DFT results

* α-GaN, defect pair of a Mg atom occupying a Ga lattice site and interstitial F, charge 0, Cs symmetry, local vibrational mode: the highest of 6, mainly a stretch of N-F: r2SCAN fraction of the mode's kinetic energy localized on the defect's F atom 0.55, fractional contribution to the kinetic energy of the mode from one nitrogen atom located 1.50 Å from the defect fluorine 0.37, fraction of the mode's kinetic energy localized on the defect's Mg atom 0.02, fractional contribution to the kinetic energy of the mode from one nitrogen atom located 2.02 Å from the defect magnesium 0.02, angle between the c axis and the displacement of the defect F atom 4 degrees
* amorphous In-Ga-Zn oxide (In:Ga:Zn = 4:1:1), O atom (bonded to 3 In and 1 Ga; 2.97 Å from the defect) at interstitial H (charge +1; as a hydroxyl; nearest metals Ga at 2.3 Å, Ga at 2.6 Å, In at 2.7 Å, Zn at 3.2 Å and In at 3.2 Å): LAK on r2SCAN geometries (remark: such values missed their lab check; a learned potential made the glass) ¹⁷O C_Q -2.70 MHz
* amorphous indium-gallium oxide (1:1 In:Ga), O atom (bonded to 1 In and 2 Ga; to 2 In and 2 Ga without the defect; 3.32 Å from the defect) at interstitial H (charge -1; as a hydroxyl; nearest metals In at 2.4 Å, Ga at 2.4 Å, Ga at 2.5 Å, Ga at 2.8 Å and Ga at 3.1 Å): LAK on r2SCAN geometries (remark: such values missed their lab check; a learned potential made the glass; it may ionize in a larger cell; metals trap two of the electrons, and in HSE06 such forms are almost never as stable as charge +1) ¹⁷O C_Q 3.90 MHz
* Si32C16O48H32 model of organosilicate glass (SiCOH) in which one bridge in four is CH2, reaction Si-C + CH3OH → Si-OCH3 + H-C of one molecule with one Si-C bond, at one 1.85 Å bond picked as typical, with the attacked Si bonded to 2 O and 2 C, and the leaving C to 2 H and 2 Si at angles of 109°, 109° and 110° to the bond: r2SCAN+rVV10 (remark: barely checked against measurements; the glass is a bond-switching model; probably about 0.2 eV too low, to judge by coupled cluster on molecules) energy of the activated complex relative to the free gas and the bare glass 1.79 eV, reaction barrier measured from the molecule's most stable state beside the bond 2.00 eV
* hydroxylated α-Al2O3(0001) surface with 15.3 bridging OH groups per nm², surface O atom (bonded to H and 2 Al, and to Al of the adsorbate; donating an H bond to O; 0.2 Å above the adsorbate-free surface's top heavy atom) beside the adsorbed product of the step O-H* + AlMe3 → O-AlMe2* + CH4, coverage 0.73 per nm²: r2SCAN+rVV10 (remark: the product may have lower forms) interatomic distance between bonded O and H atoms 0.97 angstrom, smallest bond length d(O–Al) 1.89 angstrom, distance from O to its farthest bonded Al neighbor 2.21 angstrom, d(O–Al_ads) 1.91 angstrom, length of the hydrogen bond donated to oxygen, measured between H and the acceptor 2.05 angstrom
* reactant-side complex (gas-phase protolysis, Ga(C2H5)2F + HF → Ga(C2H5)F2 + C2H6), singlet: ωB97X-D3(BJ) H-C bond distance (bond that forms during the reaction) 3.36 angstrom, Mayer bond index of the H-C bond that the reaction creates 0.00
* a 5-atom Zn cluster on Ru(0001), with a full layer of H in fcc hollows, lowest form found, unreacted with the surface: r2SCAN+rVV10 (remark: this method missed its lab check; a larger cell may hold a lower, longer shape) per-atom dissociation energy of the supported cluster into isolated adatoms 0.54 eV, adatom detachment energy (one atom, final state an isolated adatom) 0.69 eV, energy per metal atom referenced to the bulk phase of the metal 0.44 eV, per-atom atomization energy of the supported cluster, to free atoms and the bare surface 1.25 eV, fragmentation energy into adsorbed clusters of 3 and 2 atoms 0.60 eV
* P at the coincidence-site interface joining Cu(001) to TiN(001), one solute atom per 0.83 nm², matched at 13:9 surface cells, rotated by 33.7°, TiN strained by 1.5% and 1.5%: r2SCAN (remark: not checked against measurements; an idealized interface, with no sites tried inside the TiN) free-surface segregation energy of a solute from a substitutional site in bulk Cu to the Cu fracture surface (negative if bound) -1.95 eV
* hydroxylated (101) face of α-cristobalite SiO2 with 4.9 OH nm⁻² present as single silanols, band of the torsion of OH bonded to Si (the lower in wavenumber of 2 such; one mode per cell) at the reacting site after the step O-Ru(C5H5)(CO)2* + H2O → O-Ru(OH)(CO)2* + CpH (earlier: RuCpEt(CO)2 binds at O-H and loses Et as C2H6), 1.6 nm² cell: r2SCAN+rVV10 (remark: the product may have lower forms; less sure, as it couples to atoms that were held) contrib. of named motion to band 72 %
* interstitial-type H defect near the interface of an orthorhombic HfO2(100) layer on non-crystalline SiO2, 6.4 Å into the amorphous SiO2 from interface 1, bonded to 1 O at charge +1, bonded to 1 Si at charge -1: HSE06 (remark: one site in one model; the H stays a proton, with its electrons on the stack's own atoms) total spin moment in charge state 0 1 μB, nearest-neighbor distance of the H atom, to O, charge state 0 0.961 angstrom, atomic charge of H in the intrinsic atomic orbital basis, charge state 0 0.41 e, Hirshfeld spin on the main spin-bearing atom, Si, q = 0 0.68 μB
* tetragonal IrO2 (P4_2/mnm), vacancy-mediated migration of Ag, on Ir's site, paired with a vacancy of Ir: r2SCAN (remark: a structure wasn't relaxed in its final electronic state) q_Bader(Ag) at the transition state 0.99 e, magnetic moment of Ag at the transition state 0.06 μB, relaxation volume at the saddle point 6.6 Å³, shortest Ag-O interatomic distance at the saddle point 2.06 angstrom, shortest Ag-Ir interatomic distance at the saddle point 2.63 angstrom
* CHCCH(CH)O(a) → CHCHO(a) + CHC(a) on the rhodium (100) surface: harmonic transition-state theory on rev-vdW-DF2 (remark: this method missed its lab check on barriers) 200 °C forward rate constant, log10(k/s⁻¹) 7.5, 300 °C forward rate constant, log10(k/s⁻¹) 8.6, 400 °C forward rate constant, log10(k/s⁻¹) 9.4, log10 of the reverse rate constant in s⁻¹ at 300 °C, per site at unit coverages -0.4
* normal Al–O bond near the Al2O3/Si interface on the (001) face, 1.8 Å into the amorphous Al2O3 from interface 1, the upper (001) face of Si against Al2O3, total charge 0, reaction: Al-O + H2O → Al-OH + H-O: HSE06 (remark: one path at one site in one model; an end point may not be fully relaxed; not checked against measurements) E_FS relative to neutral site + H2O(g) -0.28 eV
* model 4 of SiO2 on polar 4H-SiC surfaces, C atom (bonded to 2 H at 1.09 to 1.10 Å and 2 C at 1.61 Å; bonded to the added H; 0.5 Å into the 4H-SiC from the interface at the Si face (0001) of 4H-SiC) at a regular C-C bond with added 2 H (charge 0; 0.6 Å into the 4H-SiC from the interface at the Si face (0001) of 4H-SiC) in a stack: PBEsol ΔSCF on HSE06 geometries (remark: atoms' shifts narrowly missed their lab check; one small model of the interface; the named bond stays whole, and another breaks) C 1s binding energy shift with respect to the average in the interior of defect-free 4H-SiC 2.11 eV, initial-state component of the C 1s binding-energy shift, referenced to the average peak position inside pristine 4H-SiC 1.43 eV, total minus initial-state C 1s core-level shift, both referenced to the mean line inside defect-free 4H-SiC 0.68 eV
* CCC adsorbed on Al-terminated D023-ZrAl3(110): rev-vdW-DF2 adsorbate net charge from Bader charge analysis -2.90 e, adsorption-induced work function change at a coverage of one adsorbate per 1.47 nm² 0.15 eV, maximum harmonic vibrational wavenumber of the adsorbate 1718 1/cm
* Al2O3 on InGaZn4O7 (both amorphous), added O atom (bonded to 3 In at 2.06 to 2.17 Å; 2.5 Å into the amorphous InGaZn4O7 from the interface) at interstitial O (charge 0; 2.5 Å into the amorphous InGaZn4O7 from the interface) in a stack: r2SCAN ΔSCF on HSE06 geometries (remark: atoms' shifts narrowly missed their lab check; one small model of the interface; includes a wider rearrangement of the stack; atoms move off their sites) O 1s core-electron binding energy shift (ΔCEBE), zeroed at the interior average of the amorphous InGaZn4O7 film without the defect -0.60 eV
* MgO (Fm-3m), Cr migration by the interstitial mechanism, path: the lowest for long-range travel, charge +1: PBEsol (remark: the supercell may bias an open shell's anisotropy; not checked against measurements) dE_m/dε for in-plane biaxial strain, (001) plane (ε > 0 in tension, min. over orientations) -276 meV/%, biaxial strain sensitivity of the activation energy for migration, (001) plane, tension positive, signed maximum over orientations 125 meV/%, smallest signed change in migration barrier per unit tensile strain over all orientations, uniaxial stress along [110] -166 meV/%, (∂E_m/∂ε)_max over orientations, uniaxial stress along [110], tension positive 59 meV/%
* hexagonal VSi2 (P6_222), C40 structure, in shear on (11-21) along [-12-1-3], other stresses relaxed: r2SCAN volumetric strain at a shear strain of 1.4% 0.1 %, volumetric strain at a shear strain of 3.5% 0.2 %, volumetric strain at a shear strain of 7% 0.6 %, volumetric strain at a shear strain of 10.5% 1.2 %, volumetric strain at a shear strain of 14% 1.9 %, volumetric strain at a shear strain of 17.5% 2.8 %
* Ru on Mo sites at the (211) twin boundary in C11b MoSi2, substituting on the most open Mo site, one solute atom per 0.85 nm²: r2SCAN (remark: not checked against measurements) bulk-to-segregation-site energy difference for the solute, substitutional in bulk MoSi2 as reference (negative = exothermic segregation) -0.17 eV
* α-AlF3(01-12) with one extra AlF3 formula unit, ligand transfer F* + Si(CH3)3(NMe2) → NMe2* + SiF(CH3)3, which hands NMe2 to the added Al atom (originally bonded to 5 F), 1.92 nm² cell: rev-vdW-DF2//r2SCAN+rVV10 (remark: not checked against measurements; the product has a lower form) E_rxn, isolated reactants to isolated products 0.78 eV, energy to desorb the gaseous product 1.47 eV
* monoclinic ZrO2, vanadium atom occupying a Zr lattice site, net spin 0 μB at charge +1 and 1 μB at charge 0: HSE06 (remark: such energies were too low in their lab check) vertical PL energy, conduction band electron captured by the defect at q = +1 2.23 eV, vertical photoionization energy for electron emission from charge state 0 4.55 eV
* splitting of Co(CO)3(NO)* into Co(CO)2(NO)* and CO* on the silicon-terminated (111) face of CoSi2 already carrying 5.4 adsorbed cobalt atoms per square nanometer, 1.12 nm² cell: RPBE//rev-vdW-DF2 (remark: an adsorbed state may be short-lived; it may split as it lands; no saddle was found on the path) peak energy of the proposed reaction pathway with respect to the adsorbed reactant 0.00 eV
* chlorinated monoclinic HfO2(-111), with 2.3 terminal Cl and 6.9 bridging Cl per nm², one impact of a neutral 50 eV Ar atom, incident along the normal, on a line that passes 0.48 Å from Cl 1.1 Å above the top and 1.72 Å from Hf 0.6 Å below the top, slab at 0 K, depths below the host's highest atom, negative above it: r2SCAN molecular dynamics (remark: one trajectory, not a mean) E_kin of the projectile at 0.8 fs 50.03 eV, E_kin of the projectile at 5 fs 49.95 eV, E_kin of the projectile at 9.2 fs 48.92 eV, E_kin of the projectile at 13.5 fs 42.34 eV, E_kin of the projectile at 18.6 fs 20.17 eV, E_kin of the projectile at 27.7 fs 6.96 eV
* polar Pca2₁ ZrO2 with anion-site C at 3.12% and charge-compensating O vacancies at 3.12% of the O sites, stress-free, Zr32C2O60 cell: r2SCAN (remark: not checked against measurements) arithmetic mean of the Voigt and Reuss bulk moduli 207 GPa, Hill shear modulus, G_H 95 GPa